baddeleyite-type HfO2, Lu_Hf-Sn_Hf, charge -1, atom: Lu with 7 O at 2.15 to 2.35 Å, part of the defect; r²SCAN; ground-state q_Bader(Lu): 2.21 e